Calculated properties

Q: What does LAK on r²SCAN geometries give for an O atom (bonded to 2 Ga and 1 Zn; to 1 Ga and 2 Zn without the defect; 1.95 Å from the defect) at an O vacancy holding two H (charge +2; as one H on metal and a hydroxyl; the missing O was bonded to 2 Ga and 1 Zn; nearest metals Ga at 1.7 Å, Ga at 2.1 Å, Zn at 2.2 Å, Zn at 3.3 Å and Zn at 3.5 Å) in amorphous Ga-Zn-O with Ga:Zn = 1:1 (remark: such values missed their lab check; a learned potential made the glass)?
A: The ¹⁷O QCC (C_Q) is 4.02 MHz.

Task: estimate the LAK on r²SCAN geometries result for an O atom (bonded to 1 In and 2 Ga at 1.83 to 2.18 Å) in amorphous InGaZnO4 (cooled at 270 K/ps) (defect-free, quenched sample 4) (remark: such values missed their lab check; a learned potential made the glass).
Answer: ¹⁷O QCC (C_Q) 4.19 MHz

Q: What does LAK on r²SCAN geometries give for an O atom (bonded to 3 Ga; to 4 Ga without the defect; 2.05 Å from the defect) at an O vacancy (charge +2; the missing O was bonded to 3 Ga; nearest metals Ga at 2.3 Å, Ga at 2.3 Å, Ga at 2.6 Å, Ga at 2.8 Å and Ga at 3.5 Å) in amorphous Ga-Zn-O with Ga:Zn = 5:1 (remark: such values missed their lab check; a learned potential made the glass)?
A: The ¹⁷O QCC (C_Q) is 3.88 MHz.

Task: estimate the r2SCAN result for an O atom (bonded to 1 In and 2 Ga; 2.92 Å from the defect) at an O vacancy (charge 0; the missing O was bonded to 3 In and 1 Zn; nearest metals Zn at 1.8 Å, In at 1.9 Å, In at 2.1 Å, In at 2.2 Å and In at 3.6 Å) in amorphous 2:1:1 indium-gallium-zinc oxide (remark: such values missed their lab check; a learned potential made the glass; includes a lasting rearrangement of the glass).
Answer: ¹⁷O QCC (C_Q) 4.91 MHz and asymmetry parameter of the nuclear quadrupole interaction 0.35